{"compound": "Zr8GeSi7", "space_group": "P-1", "method": "r2SCAN", "ΔHf [eV/atom]": -1.0}
{"compound": "CuFe2Nb3O12", "space_group": "#2", "method": "r²SCAN+U", "ΔHf [eV/atom]": -2.2}
{"compound": "MnVS3", "space_group": "#11", "method": "r2SCAN", "ΔHf [eV/atom]": -1.0}
{"compound": "Sc6Al2C", "space_group": "Fm-3m", "method": "r2SCAN", "ΔHf [eV/atom]": -0.5}
{"compound": "Ta10Al6B", "space_group": "#162", "method": "r2SCAN", "ΔHf [eV/atom]": -0.4}
{"compound": "Fe14O15", "space_group": "#2", "method": "r²SCAN+U", "ΔHf [eV/atom]": -1.5}
{"compound": "CdZn4Te4S", "space_group": "I-4", "method": "r²SCAN+rVV10", "ΔHf [eV/atom]": -0.6}
{"compound": "YRh5", "space_group": "#191", "method": "r2SCAN", "ΔHf [eV/atom]": -0.3}
{"compound": "Ba2Ti6O13", "space_group": "#12", "method": "r²SCAN+U", "ΔHf [eV/atom]": -3.3}
{"compound": "HoCoGe3", "space_group": "#65", "method": "r2SCAN", "ΔHf [eV/atom]": -0.5}
{"compound": "WC-type niobium(III) nitride", "method": "r2SCAN", "ΔHf [eV/atom]": -1.3, "observed": "NbN (phase not stated): formation enthalpy = -235.9 kJ/mol (298 K)"}
{"compound": "HfSi2O6", "space_group": "#15", "method": "HSE06", "ΔHf [eV/atom]": -3.1}
{"compound": "Zr2CuSb3", "space_group": "#115", "method": "r2SCAN", "ΔHf [eV/atom]": -0.5}
{"compound": "cobalt blue (CoAl2O4)", "method": "r²SCAN+U", "ΔHf [eV/atom]": -2.8, "observed": "formation enthalpy = -2.8856 eV/atom (298 K)"}
{"compound": "La2SiP", "space_group": "#63", "method": "HSE06", "ΔHf [eV/atom]": -1.3}
{"compound": "Ta8Mo", "space_group": "#139", "method": "r2SCAN", "ΔHf [eV/atom]": 0.0}
{"compound": "Sc3NbP2", "space_group": "#26", "method": "r2SCAN", "ΔHf [eV/atom]": -1.1}
{"compound": "Ba3As4", "space_group": "#43", "method": "r²SCAN+rVV10", "ΔHf [eV/atom]": -1.2}
{"compound": "TiSn2O4", "space_group": "#135", "method": "r2SCAN", "ΔHf [eV/atom]": -2.2}
{"compound": "La3NiAu3", "space_group": "Imm2", "method": "r²SCAN+rVV10", "ΔHf [eV/atom]": -0.7}
{"compound": "Ca3YPt4", "space_group": "I4/mmm", "method": "r2SCAN", "ΔHf [eV/atom]": -1.0}
{"compound": "Zr4ZnGa3", "space_group": "#25", "method": "r2SCAN", "ΔHf [eV/atom]": -0.6}
{"compound": "Ca2In2SeS4", "space_group": "#164", "method": "r²SCAN+rVV10", "ΔHf [eV/atom]": -1.5}
{"compound": "barium zinc fluoride", "space_group": "#36", "method": "rev-vdW-DF2", "ΔHf [eV/atom]": -3.2}